Within AMSET without the carriers' screening of phonons (r²SCAN's bands fitted to HSE06's, with spin-orbit coupling), chalcopyrite ZnSiAs₂ is found to have an n-type PF_max at 600 K calculated with AMSET of 77.1 μW/(cm K²), an AMSET thermopower at n = 10¹⁹ cm⁻³ and T = 600 K of -386 uV/K, a maximum figure of merit zT under electron doping at 600 K using an assumed lattice thermal conductivity of 1.61, an electron drift mobility along the second-best axis at T = 600 K from AMSET of 201 cm²/(V s), an intrinsic electron–polar-phonon scattering rate at 600 K of 23.0 per ps and a relative contribution of polar optical phonons to electron scattering in the pure crystal at 600 K of 90 %.